DFT results

## lithium formate monohydrate (CH₃LiO₃)
r²SCAN and r²SCAN+rVV10 results
static dielectric constant κ: 3.9

## rhombohedral MgZn₃(CO₃)₄ in #148
r²SCAN results
single-axis rms displacement u_rms (Mg, 298 K): 0.076 Å
single-axis rms displacement u_rms (Zn, 298 K): 0.080 Å
single-axis rms displacement u_rms (C, 298 K): 0.070 Å
single-axis rms displacement u_rms (O, 298 K): 0.082 Å